DFT results

- thorium boride (ThB₁₂) (No. 225), (331) face: r²SCAN WF 3.67 eV
- scandium telluride (Sc₃Te) (No. 63), (130) face: r²SCAN WF 3.28 eV
- sodium hafnium nitride (NaHf₃N₄) (No. 12), (001) face: r²SCAN WF 1.96 eV
- palladium telluride (Pd₅Te) (No. 12), (023) face: r²SCAN WF 4.91 eV
- La-Ir-Ga compound La₂IrGa (No. 11), (100) face: r²SCAN+rVV10 WF 3.17 eV
- strontium lead nitride (Sr₇Pb₃N₂) (No. 65), (041) face: r²SCAN WF 2.41 eV
- CsCl-type CoSc (100) surface, no spin: r²SCAN WF 3.75 eV
- NiPtSi2 (P21/m), (011) surface, no spin: r²SCAN WF 4.87 eV
- W2B (I4/mcm), (103) surface: GGA-PBEsol WF 4.74 eV
- MgMoB4 (P6/mmm), (0001) surface: r²SCAN+rVV10 WF 4.04 eV
- Hf2TaC2 (C2/c), (131) surface: r²SCAN WF 3.77 eV
- Nb5W4 (I4/mmm), (107) surface: r²SCAN WF 4.42 eV